We ran DFT-r2SCAN on NaInS2 (R-3m) and found that its rise of pressure for each kelvin at fixed volume and 300 K by r2SCAN is 2.80 MPa/K and its thermal expansion along the least expanding axis at 300 K by r2SCAN is 15.1 10⁻⁶/K.

When zincblende Ge$_{0.5}$Si$_{0.5}$ is calculated with DFT-r2SCAN, the rise of pressure for each kelvin at fixed volume and 300 K by r2SCAN is 1.13 MPa/K.